DFT results

hydrogen-passivated Si(100)-2×1 surface with one hydrogen atom on each dimer atom, etch step Br2(g) → Br (held as an anion, near the surface but with no covalent bond to it) + Br (on a further Si and its neighbour Si), with the surface's Si-Si parted (the first reaction of Br2 near the Si-Si dimer bond of (*Si)2(*SiH)SiBr), 1.18 nm² surface cell
functional: r²SCAN+rVV10
scissile Br–Br bond length in the transition-state geometry: 2.66 Å